Within AMSET without the carriers' screening of phonons (r²SCAN's bands fitted to HSE06's, with spin-orbit coupling), orthorhombic Ge1 Se2 Sr1 [Pmc2₁] is found to have an AMSET electron drift mobility at room temperature of 65 cm²/(V s), a peak n-type thermoelectric power factor S²σ at room temperature from AMSET of 3.3 μW/(cm K²), a S (AMSET, ne = 10¹⁹ cm⁻³, T = 300 K) of -185 μV/K, a zT_max (n-type, 300 K, assumed κ_lat) of 0.09, an electron mobility μe at room temperature along the second-highest-mobility axis (AMSET) of 55 cm²/(V s) and an electron POP scattering rate at room temperature (undoped crystal) of 76.9 per ps.
Within AMSET without the carriers' screening of phonons (r²SCAN's bands fitted to HSE06's, with spin-orbit coupling), monoclinic Ge1 Sc2 Te4 [C2/m] is found to have an AMSET electron drift mobility at room temperature of 86 cm²/(V s), a peak n-type thermoelectric power factor S²σ at room temperature from AMSET of 16.7 μW/(cm K²), a S (AMSET, ne = 10¹⁹ cm⁻³, T = 300 K) of -269 μV/K, a zT_max (n-type, 300 K, assumed κ_lat) of 0.32, an electron mobility μe at room temperature along the second-highest-mobility axis (AMSET) of 72 cm²/(V s) and an electron POP scattering rate at room temperature (undoped crystal) of 60.8 per ps.
Within AMSET without the carriers' screening of phonons (r²SCAN's bands fitted to HSE06's, with spin-orbit coupling), cubic ordered BeTe₀.₇₅Se₀.₂₅ [P4̄3m] (temperature: 300, bands: hse06, carriers: electrons, doping: 19) is found to have an AMSET electron drift mobility at room temperature of 413 cm²/(V s), an electron mobility μe at room temperature along the second-highest-mobility axis (AMSET) of 413 cm²/(V s), a POP share of the total electron scattering rate at room temperature (pure crystal) of 80 %, an electron POP scattering rate at room temperature (undoped crystal) of 8.1 per ps, a μn from AMSET at room temperature and 10¹⁹ electrons/cm³ of 106 cm²/(V s) and an AMSET n-type conductivity at room temperature for n = 10¹⁹ cm⁻³ of 169 S/cm.
Within AMSET in r²SCAN with spin-orbit coupling, SrAuO2 [C2/m] (temperature: 300, carriers: electrons, doping: 19) is found to have an AMSET electron drift mobility at room temperature of 21 cm²/(V s), a S (AMSET, ne = 10¹⁹ cm⁻³, T = 300 K) of -291 μV/K and a peak n-type thermoelectric power factor S²σ at room temperature from AMSET of 10.8 μW/(cm K²).
monoclinic Ag1 Cd1 Ga1 Te3 [Cc] (temperature: 300, bands: hse06, carriers: electrons, doping: 19) was studied in AMSET (r²SCAN's bands fitted to HSE06's, with spin-orbit coupling), where its AMSET electron drift mobility at room temperature equals 979 cm²/(V s), its electron mobility μe at room temperature along the second-highest-mobility axis (AMSET) equals 996 cm²/(V s), its POP share of the total electron scattering rate at room temperature (pure crystal) equals 96 %, its electron POP scattering rate at room temperature (undoped crystal) equals 17.1 per ps, its μn from AMSET at room temperature and 10¹⁹ electrons/cm³ equals 702 cm²/(V s) and its AMSET n-type conductivity at room temperature for n = 10¹⁹ cm⁻³ equals 1124 S/cm.
Within AMSET without the carriers' screening of phonons (r²SCAN's bands fitted to HSE06's, with spin-orbit coupling), tetragonal Ag2 Ge1 Te4 Zn1 [I4̄] is found to have an AMSET electron drift mobility at room temperature of 362 cm²/(V s), a S (AMSET, ne = 10¹⁹ cm⁻³, T = 300 K) of -219 μV/K, an electron mobility μe at room temperature along the second-highest-mobility axis (AMSET) of 365 cm²/(V s), an electron POP scattering rate at room temperature (undoped crystal) of 14.1 per ps, a POP share of the total electron scattering rate at room temperature (pure crystal) of 83 % and an AMSET n-type conductivity at room temperature for n = 10¹⁹ cm⁻³ of 318 S/cm.
Within AMSET without the carriers' screening of phonons (r²SCAN's bands fitted to HSE06's, with spin-orbit coupling), orthorhombic Ba3 Ce1 Se7 [Imm2] is found to have an AMSET electron drift mobility at room temperature of 1 cm²/(V s), a peak n-type thermoelectric power factor S²σ at room temperature from AMSET of 0.8 μW/(cm K²), a S (AMSET, ne = 10¹⁹ cm⁻³, T = 300 K) of -479 μV/K, a zT_max (n-type, 300 K, assumed κ_lat) of 0.02, an electron mobility μe at room temperature along the second-highest-mobility axis (AMSET) of 0.0 cm²/(V s) and an electron POP scattering rate at room temperature (undoped crystal) of 477.9 per ps.
orthorhombic O4 Sn1 Zr1 [Cmmm] (temperature: 300, carriers: electrons, doping: 19) was studied in AMSET in r²SCAN with spin-orbit coupling, where its AMSET electron drift mobility at room temperature equals 144 cm²/(V s), its S (AMSET, ne = 10¹⁹ cm⁻³, T = 300 K) equals -144 μV/K and its peak n-type thermoelectric power factor S²σ at room temperature from AMSET equals 4.1 μW/(cm K²).
Within AMSET without the carriers' screening of phonons (r²SCAN's bands fitted to HSE06's, with spin-orbit coupling), BeZnSn2As4 [I-4] (temperature: 300, bands: hse06, carriers: electrons, doping: 19) is found to have an AMSET electron drift mobility at room temperature of 2201 cm²/(V s), an electron mobility μe at room temperature along the second-highest-mobility axis (AMSET) of 2375 cm²/(V s), a POP share of the total electron scattering rate at room temperature (pure crystal) of 93 %, an electron POP scattering rate at room temperature (undoped crystal) of 5.7 per ps, a μn from AMSET at room temperature and 10¹⁹ electrons/cm³ of 536 cm²/(V s) and an AMSET n-type conductivity at room temperature for n = 10¹⁹ cm⁻³ of 858 S/cm.
Within AMSET without the carriers' screening of phonons (r²SCAN's bands fitted to HSE06's, with spin-orbit coupling), CdGeAsP [I212121] is found to have an AMSET electron drift mobility at room temperature of 3570 cm²/(V s), a peak n-type thermoelectric power factor S²σ at room temperature from AMSET of 8.8 μW/(cm K²), a S (AMSET, ne = 10¹⁹ cm⁻³, T = 300 K) of -62 μV/K, a zT_max (n-type, 300 K, assumed κ_lat) of 0.22, an electron mobility μe at room temperature along the second-highest-mobility axis (AMSET) of 3398 cm²/(V s) and an electron POP scattering rate at room temperature (undoped crystal) of 5.6 per ps.
chalcopyrite ZnGeAs₂ was studied in AMSET without the carriers' screening of phonons (r²SCAN's bands fitted to HSE06's, with spin-orbit coupling), where its AMSET electron drift mobility at room temperature equals 11117 cm²/(V s), its S (AMSET, ne = 10¹⁹ cm⁻³, T = 300 K) equals -62 μV/K, its electron mobility μe at room temperature along the second-highest-mobility axis (AMSET) equals 10201 cm²/(V s), its electron POP scattering rate at room temperature (undoped crystal) equals 2.1 per ps, its POP share of the total electron scattering rate at room temperature (pure crystal) equals 90 % and its AMSET n-type conductivity at room temperature for n = 10¹⁹ cm⁻³ equals 2323 S/cm.
Within AMSET without the carriers' screening of phonons (r²SCAN's bands fitted to HSE06's, with spin-orbit coupling), orthorhombic Cd1 Cu1 O4 V1 [Cmcm] is found to have an AMSET electron drift mobility at room temperature of 1 cm²/(V s), a peak n-type thermoelectric power factor S²σ at room temperature from AMSET of 2.2 μW/(cm K²), a S (AMSET, ne = 10¹⁹ cm⁻³, T = 300 K) of -555 μV/K, a zT_max (n-type, 300 K, assumed κ_lat) of 0.07, an electron mobility μe at room temperature along the second-highest-mobility axis (AMSET) of 0.0 cm²/(V s) and an electron POP scattering rate at room temperature (undoped crystal) of 375.1 per ps.
Within AMSET without the carriers' screening of phonons (r²SCAN's bands fitted to HSE06's, with spin-orbit coupling), rhombohedral Bi1 Sb3 Te6 [R3m] is found to have an AMSET electron drift mobility at room temperature of 277 cm²/(V s), a peak n-type thermoelectric power factor S²σ at room temperature from AMSET of 8.0 μW/(cm K²), a S (AMSET, ne = 10¹⁹ cm⁻³, T = 300 K) of -142 μV/K, a zT_max (n-type, 300 K, assumed κ_lat) of 0.19, an electron mobility μe at room temperature along the second-highest-mobility axis (AMSET) of 390 cm²/(V s) and an electron POP scattering rate at room temperature (undoped crystal) of 24.6 per ps.
Within AMSET without the carriers' screening of phonons (r²SCAN's bands fitted to HSE06's, with spin-orbit coupling), MgZn2S3 [Cmc21] is found to have an AMSET electron drift mobility at room temperature of 213 cm²/(V s), a peak n-type thermoelectric power factor S²σ at room temperature from AMSET of 2.1 μW/(cm K²), a S (AMSET, ne = 10¹⁹ cm⁻³, T = 300 K) of -120 μV/K, a zT_max (n-type, 300 K, assumed κ_lat) of 0.06, an electron mobility μe at room temperature along the second-highest-mobility axis (AMSET) of 218 cm²/(V s) and an electron POP scattering rate at room temperature (undoped crystal) of 31.6 per ps.
tetragonal Cu2 Mg1 Sn1 Te4 [I4̄2m] (temperature: 300, carriers: electrons, doping: 19) was studied in AMSET, without screening, in r²SCAN with spin-orbit coupling, where its AMSET electron drift mobility at room temperature equals 772 cm²/(V s), its S (AMSET, ne = 10¹⁹ cm⁻³, T = 300 K) equals -184 μV/K and its peak n-type thermoelectric power factor S²σ at room temperature from AMSET equals 15.8 μW/(cm K²).